When the ML GaSe/ML Ga2Se3 vdW heterostructure (Ga2Se3 in the polar α-In2Se3 phase) ((1×1)/(1×1) cell, lattice mismatch taken up by the polar layer, its dipole and fourfold-coordinated side facing GaSe) is calculated with optB86b-vdW (remark: not checked against measurements), the energy per unit area required to separate the layers is 19.02 meV/Å^2, the spacing of the atomic planes bounding the van der Waals gap is 3.180 Å and the electric potential of the vacuum above relative to the vacuum below is 1.114 V.

We ran r2SCAN+rVV10 on t-HfO2:Sr (P42/nmc) with 3.12% Sr on the cation sublattice and 1.56% charge-compensating V_O on the O sublattice (film constrained in plane to the (001) net of the polar phase, biaxially strained by -2%, own lowest-energy orientation, alloy modeled by one Hf31SrO63 SQS) (remark: the tetragonal cell is distorted, and is tetragonal only on average) and found that its effective coordination of Sr atoms is 7.9, its average bond distance of Sr to its bonded neighbors is 2.509 Å, its effective coordination of Hf atoms is 6.7, its average bond distance of Hf to its bonded neighbors is 2.117 Å, its effective coordination of O atoms is 3.4 and its average bond distance of O to its bonded neighbors is 2.121 Å.

We ran HSE06 on r2SCAN geometries on a Ga atom (bonded to 4 O; 3.61 Å from the defect) at an O vacancy holding two H (charge +2; as one H on metal and a hydroxyl; the missing O was bonded to 2 In and 2 Ga; nearest metals Ga at 1.8 Å, In at 2.0 Å, Ga at 2.4 Å, In at 2.6 Å and In at 3.7 Å) in InGaZnO4 quenched into the amorphous state at 270 K ps⁻¹ (remark: such values missed their lab check; a learned potential made the glass) and found that its ⁷¹Ga NMR quadrupolar coupling parameter C_Q is 18.9 MHz.

We ran RPBE-D3//r2SCAN+rVV10 on Mo(C6H6)2 on a-SiO2 with 2.1 OSiMe3 and 2.1 OH per nm² (molecularly adsorbed at 0.69 per nm²) (remark: not checked against measurements; one small patch, and a learned potential made the glass; the surface is metastable, as it has a lower form) and found that its adsorption energy E_ads (negative = exothermic) is -0.76 eV.

When the reaction CHC* → C2* + H* on Al/Sc-terminated Al3Sc(111) is calculated with RPBE//rev-vdW-DF2 (remark: not checked against measurements; the surface itself rearranges), the energy change of the surface reaction, each species adsorbed on its own is -0.07 eV.

When interstitial Fe in zinc-blende SiGe (F-43m) (an ordered alloy, net spin 3 μB at charge +1 and 2 μB at charge 0) is calculated with HSE (remark: from an extrapolated curve; such barriers missed their lab check, and real ones can be far lower), the E_b,p (classical, CC diagram, q = 0 before capture) is 0.78 eV.

When the aqueous cleavage of the Ge-O bond of GeH2(SiH3)-OH (a cluster model of SiGe) by F⁻ (3 further explicit waters, etchant at 1 mol/L, associative path) is calculated with ωB97M-V/SMD//B3LYP-D4 (remark: this method missed its lab check; no saddle was found, so a constrained structure stands in for it), the electronic energy of the first saddle point (Ge–F bond formation) measured from the separated reactants is -9.8 kJ/mol and the E_elec(TS3, Ge–O cleavage) − ΣE_elec(isolated reactants) is 31.3 kJ/mol.

When the gas-phase protolysis NbCl5 + N2H4 → Nb(NH2NH)Cl4 + HCl is calculated with CCSD(T)//ωB97X-D3(BJ) (remark: the same calculation in ωB97M-V missed its lab check on activation energies; its basis overbinds saddles with such heavy atoms, so the barrier is probably too low), the TS enthalpy at 298 K relative to separated reactants (singlet pathway, step 2 of 2) is -25.2 kJ/mol.

When monoclinic (P21/c) Hf0.5Zr0.5O2 with La on 6.25% of the cation sites and compensating vacancies on 1.56% of the O sites (stress-free, one quasi-random Hf15Zr15La2O63 cell) is calculated with DFT-LDA (remark: not checked against measurements), the shortest edge length of the pseudo-cubic unit cell is 5.086 Å, the middle pseudocubic lattice parameter is 5.202 Å and the length of the longest pseudocubic cell edge is 5.233 Å.

We ran transition-state theory on optB88-vdW//r2SCAN+rVV10 on MoO2Cl2 adsorbed on a full inhibitor layer of C6H6 (bound by C6H6 → C6H5* + ½ H2; 2.6 per nm²), less one molecule per cell, on clean Mo(110) (1.54 nm² surface unit cell) (remark: not checked against measurements; with estimated vibrations) and found that its Arrhenius E_des for intact molecular desorption at 400 °C is 4.97 eV, its log10(k_des/s⁻¹) for molecular desorption at 250 °C is -29.8, its log10(k_des/s⁻¹) for molecular desorption at 400 °C is -19.0 and its log10(k_des/s⁻¹) for molecular desorption at 550 °C is -12.3.

We ran PBEsol on rescaled r2SCAN geometries (VASP) on In_Ru at the (111) intrinsic stacking fault in Ru (elemental ruthenium) (Fm-3m) (bulk site taken as the zero of energy) (remark: not checked against measurements; the reference site may not be converged) and found that its site energy ΔE in a hexagonal (ABA) stacking environment, 1.1 Å from the central plane of the planar defect is 0.739 eV, its relative energy of the site with local cubic stacking at a distance of 3.2 Å from the middle of the fault is 0.183 eV and its relative energy of the site with local cubic stacking at a distance of 5.4 Å from the middle of the fault is -0.091 eV.

We ran rev-vdW-DF2 on AlH3 adsorbed on Al/Ir-terminated IrAl(110) (remark: a bond is so stretched that an adsorbate may be little more than its pieces) and found that its minimum adsorbate–surface Al–Ir distance is 2.45 Å, its shortest bond from adsorbate Al to surface Al is 2.84 Å, its minimum adsorbate–surface H–Ir distance is 1.64 Å and its length of the Al–H bond in the adsorbed state is 1.58 Å.